According to HSE, Nb2ZrTiSi2 in I4mm, no. 107 has an enthalpy of formation of -0.73 eV/atom.
According to PET-OMat-S (machine-learned potential), Ba4Si2SeS7 in P1, no. 1 has an enthalpy of formation of -1.60 eV/atom.
At the PET-OMAD-S (machine-learned potential) level, Be5STe4 in Imm2 shows an enthalpy of formation of -0.46 eV/atom.
According to GGA-PBEsol, In3PdIrTi3 in P-6, no. 174 has an enthalpy of formation of -0.49 eV/atom.
At the r²SCAN level, ZrTl2Cl4I2 in C2/m, no. 12 shows an enthalpy of formation of -1.56 eV/atom.
According to GGA-PBEsol, TaTi2Sb in P4/mmm, no. 123 has an enthalpy of formation of -0.36 eV/atom.
In experiments on BaSiF6 (R-3m), the formation enthalpy is -2894 kJ/mol, or -3.749 eV/atom (298 K). At the DFT-LDA level, BaSiF6 in R-3, no. 148 (remark: doubtful: it includes the strain energy of another functional's geometry) shows an enthalpy of formation of -3.82 eV/atom.
According to HSE, PtV3GeSi3 in P4mm, no. 99 has an enthalpy of formation of -0.20 eV/atom.
According to PET-OMat-S (machine-learned potential), Pd5SiP in P4/mmm, no. 123 has an enthalpy of formation of -0.48 eV/atom.
In experiments on SnSe (Pnma), the formation enthalpy is -21.7 kcal/mol (298 K, hot-zone calorimetry). According to RPA@r2SCAN, alpha-SnSe has an enthalpy of formation of -0.47 eV/atom.
According to HSE, ZnCuNb in P-6m2, no. 187 has an enthalpy of formation of 0.07 eV/atom.
According to OFR2, AlZn2PdLa in Imm2, no. 44 (remark: doubtful: it includes the strain energy of another functional's geometry) has an enthalpy of formation of -0.57 eV/atom.
According to r²SCAN, CdZnBe2Se4 in Pm, no. 6 has an enthalpy of formation of -0.83 eV/atom.
According to HSE, TaHf2C2 in R-3m, no. 166 has an enthalpy of formation of -0.82 eV/atom.
At the HSE level, Ga2B6N5P3 in P3m1, no. 156 shows an enthalpy of formation of -0.30 eV/atom.
According to HSE, Pt7Sb in Fm-3m, no. 225 has an enthalpy of formation of -0.19 eV/atom.